Computed values

Q: What does PBE0-D3(BJ) give for gaseous Al(N(CH3)2)F2?
A: The molecular dipole is 2.40 D, the orbital energy of the HOMO, ε_HOMO is -6.84 eV, the theoretical ε_LUMO − ε_HOMO is 5.92 eV, the zero-point energy (ZPE) is 230.7 kJ/mol and the standard molar entropy at 298 K is 358 J/(mol K).

Q: What does ωB97X-D3(BJ) give for gaseous Al(OSi(OH)(OSiH3)2)(CH3)2?
A: The net dipole moment is 1.68 D.

Q: What does ωB97M-V without VV10//ωB97X-D3(BJ) give for gaseous SnClBr2 (name: dibromochlorotin)?
A: The net dipole moment is 1.80 D.

Task: estimate the PBE0-D3(BJ) result for gaseous Zr(CH2tBu)Cl3.
Answer: permanent electric dipole moment 2.16 D, highest occupied molecular orbital eigenvalue, ε_HOMO -7.82 eV, theoretical energy difference between the LUMO and the HOMO 5.62 eV, zero-point energy (ZPE) 397.1 kJ/mol, standard molar entropy at 298 K 495 J/(mol K) and strongest IR band position (harmonic) 413 cm-1

Task: estimate the ωB97M-V without VV10//ωB97X-D3(BJ) result for gaseous SiMe3Cl (name: chlorotrimethylsilane).
Answer: net dipole moment 2.20 D

Q: What does PBE0-D3(BJ) give for gaseous Re(CF3)(CO)5?
A: The permanent electric dipole moment is 3.26 D, the highest occupied molecular orbital eigenvalue, ε_HOMO is -8.22 eV, the theoretical energy difference between the LUMO and the HOMO is 5.89 eV, the zero-point energy (ZPE) is 148.1 kJ/mol, the standard molar entropy at 298 K is 540 J/(mol K) and the strongest IR band position (harmonic) is 2137 cm-1.

Task: estimate the PBE0-D3(BJ) result for gaseous InMe3(OMe2).
Answer: permanent electric dipole moment 3.16 D, highest occupied molecular orbital eigenvalue, ε_HOMO -6.55 eV, theoretical energy difference between the LUMO and the HOMO 6.16 eV, zero-point energy (ZPE) 491.4 kJ/mol, standard molar entropy at 298 K 496 J/(mol K) and strongest IR band position (harmonic) 718 cm-1

Task: estimate the PBE0-D3(BJ) result for gaseous [Ag(NEt2)]2.
Answer: permanent electric dipole moment 0.01 D, highest occupied molecular orbital eigenvalue, ε_HOMO -5.36 eV, theoretical energy difference between the LUMO and the HOMO 3.80 eV, zero-point energy (ZPE) 723.4 kJ/mol, standard molar entropy at 298 K 555 J/(mol K) and strongest IR band position (harmonic) 2935 cm-1

Q: What does scalar-relativistic r2SCAN give for an isolated neutral As–I atom pair (lowest-energy state found, μ > 0 for I(δ+) polarity)?
A: The dipole moment at R = 0.7 Å is -0.49 D, the dipole moment at R = 0.8 Å is -0.32 D, the dipole moment at R = 0.9 Å is 0.37 D, the dipole moment at R = 1 Å is 0.88 D, the dipole moment at R = 1.1 Å is 1.17 D and the dipole moment at R = 1.2 Å is 1.33 D.

Task: estimate the scalar-relativistic r2SCAN result for an isolated neutral Ge–Ta atom pair (lowest-energy state found, μ > 0 for Ta(δ+) polarity).
Answer: dipole moment at R = 1.4 Å 1.96 D, dipole moment at R = 1.5 Å 0.86 D, dipole moment at R = 1.6 Å 1.44 D, dipole moment at R = 1.8 Å 2.33 D, dipole moment at R = 2 Å 2.94 D and dipole moment at R = 2.2 Å 2.50 D

Task: estimate the PBE0-D3(BJ) result for gaseous AlEt3.
Answer: permanent electric dipole moment 0.02 D, highest occupied molecular orbital eigenvalue, ε_HOMO -6.91 eV, theoretical energy difference between the LUMO and the HOMO 6.44 eV, zero-point energy (ZPE) 506.6 kJ/mol, standard molar entropy at 298 K 437 J/(mol K) and strongest IR band position (harmonic) 652 cm-1

Task: estimate the ωB97M-V without VV10//ωB97X-D3(BJ) result for gaseous TeHMe (name: hydrido(methyl)tellurium).
Answer: net dipole moment 1.13 D

Task: estimate the ωB97M-V without VV10//ωB97X-D3(BJ) result for gaseous ScCl2(OiPr) (name: dichloro(isopropoxo)scandium).
Answer: net dipole moment 3.69 D

Task: estimate the ωB97X-D3(BJ) result for gaseous Si(NH2)3.
Answer: net dipole moment 0.23 D

Task: estimate the PBE0-D3(BJ) result for gaseous AlH3(thf) (thf: tetrahydrofuran).
Answer: permanent electric dipole moment 5.85 D, highest occupied molecular orbital eigenvalue, ε_HOMO -7.29 eV, theoretical energy difference between the LUMO and the HOMO 6.80 eV, zero-point energy (ZPE) 366.9 kJ/mol, standard molar entropy at 298 K 364 J/(mol K) and strongest IR band position (harmonic) 757 cm-1

Q: What does ωB97X-D3(BJ) give for gaseous RuH(CH3O)(tmm)(CO)2 (tmm: trimethylenemethane) (remark: a species has a lower, rearranged form)?
A: The net dipole moment is 2.64 D.